Simulation summary

LAK on r2SCAN geometries predicts that an O atom (bonded to 1 Ga and 2 Zn; 2.84 Å from the defect) at an O vacancy (charge 0; the missing O was bonded to 2 In, 1 Ga and 1 Zn; nearest metals In at 1.8 Å, Zn at 1.9 Å, Ga at 2.2 Å, In at 2.7 Å and Zn at 3.2 Å) in amorphous InGaZnO4 (remark: such values missed their lab check; a learned potential made the glass) has a ¹⁷O quadrupole coupling constant (C_Q) of 5.25 MHz.